Simulation summary

PBEsol run on 4-atom Nb cluster on Ru(0001) covered by a full monolayer of H in fcc hollow sites, minimum-energy configuration found, non-reacted with the surface (remark: the same calculation in r2SCAN+rVV10 missed its lab check; a larger cell may hold a lower, longer shape; rests on an intact structure that is metastable against reacting with the surface; the program warned about an electronic state) finished: binding energy per atom relative to free atoms (positive = bound) = 6.16 eV